1. gaseous V(NH2), name: amidovanadium: ωB97M-V without VV10//ωB97X-D3(BJ) (remark: not checked against measurements) isotropic static electronic polarizability 13.6 Å³
2. amorphous InGaZnO4, O atom (bonded to 2 In, 1 Ga and 1 Zn; 2.03 Å from the defect) at an O vacancy holding two H (charge +2; as one H on metal and a hydroxyl; the missing O was bonded to 2 Ga and 1 Zn; nearest metals Ga at 2.0 Å, Zn at 2.1 Å, Ga at 2.5 Å, Ga at 3.1 Å and In at 3.4 Å): r2SCAN (remark: such values missed their lab check; a learned potential made the glass; the sign means little, as η is near 1) C_Q(¹⁷O) -2.13 MHz, η (EFG) 0.99
3. fluorinated monoclinic HfO2(001), with 7.6 bridging F per nm², surface O atom (bonded to H and 2 Hf; 0.1 Å below the adsorbate-free surface's top heavy atom) beside reacted HF (split into F (on Hf) and H (on O)), coverage 0.95 per nm²: r2SCAN on r2SCAN+rVV10 geometries (remark: one of several forms of this termination; the surface is metastable, as it has a lower form; other products may be lower) Bader atomic charge q(O) in the electronic ground state -1.31 e, net Bader charge of the core-ionized oxygen atom, core-hole charge included -0.82 e
4. NiAl (Pm-3m), free-standing 2.14 nm diameter [100] nanowire, 88-atom Al₄₄Ni₄₄ repeat unit, axial transport at 300 K: PBEsol on rescaled r2SCAN geometries (remark: not checked against measurements; the k-mesh may miscount a channel) ballistic quantum conductance at ΔE_F = -0.2 eV 39.3 G₀, ballistic quantum conductance at ΔE_F = -0.1 eV 42.6 G₀, ballistic quantum conductance at ΔE_F = +0.1 eV 39.7 G₀, ballistic quantum conductance at ΔE_F = +0.2 eV 39.1 G₀